Simulation summary

cubic Ru<sub>3</sub>Ge (space group Fm-3m), in the Co<sub>3</sub>Ge lattice; DFT (PBEsol); DOS within ~0.2 eV of E<sub>F</sub>: 1.305 states/eV per atom; mean carrier speed at the Fermi energy: 2.504 10⁵ m/s
MoCrPt6 (space group P4/mmm), +2% biaxial strain in the (100) plane; r2SCAN meta-GGA; DOS within ~0.2 eV of E<sub>F</sub>: 0.767 states/eV per atom; DOS spin polarization near E<sub>F</sub>: 44.81 %; largest atomic spin magnetic moment: 3.567 μ_B; energy difference ΔE with respect to the unstrained lattice: 11.13 meV per atom; mean in-plane stress σ<sub>∥</sub> (positive = tensile): 5.690 GPa
orthorhombic AlCu<sub>5</sub>NiRu (space group Pmm2), under 4 GPa; MACE-MPA-0 (machine-learned potential); volume: 12.1 Å3/atom
MoP2 (space group Pa-3); PBEsol+DMFT; maximum dynamically screened moment of a d shell in the paramagnetic state: 2.011 μ_B; highest instantaneous on-site magnetic moment of the d electrons: 2.553 μ_B
Ta2MnPd9 (space group I4/mmm), I4/mmm order with 56% unlike pairs; PET-OMat-S (machine-learned potential); volume: 15.5 Å3/atom
VPdPt (space group Fmm2); mBEEF (remark: doubtful: it includes the strain energy of another functional's geometry); ΔE<sub>f</sub>: -0.53 eV/atom
hexagonal PtSrO<sub>3</sub> (space group P6<sub>3</sub>/mmc); r2SCAN meta-GGA; ΔE<sub>f</sub>: -1.62 eV/atom
Ir2Si (space group P-62m); SevenNet-0 (machine-learned potential); ΔE<sub>f</sub>: -0.46 eV/atom
triclinic C<sub>32</sub>H<sub>22</sub>Br<sub>2</sub>O<sub>2</sub> (space group P-1); r²SCAN+D3(BJ) (remark: doubtful); orientationally averaged effective hole mass (harmonic average): 1.466 m₀
Sc3Al (space group Pm-3m); SevenNet-0 (machine-learned potential); G<sub>H</sub>: 15.23 GPa; VRH Young's modulus: 42.32 GPa; C11: 72.92 GPa; C12: 59.29 GPa; C44: 25.85 GPa; Poisson's ratio (Hill): 0.390
rhombohedral SnPb<sub>4</sub>S<sub>2</sub>Se<sub>3</sub> (space group R-3m); r2SCAN meta-GGA; volume: 27.9 Å3/atom
C40 CrSi<sub>2</sub> (space group P6<sub>2</sub>22), ε = +2% along [11-20], all other strain components zero; r2SCAN meta-GGA; energy difference ΔE with respect to the unstrained lattice: 6.206 meV per atom; axial stress under uniaxial loading (tensile positive): 8.352 GPa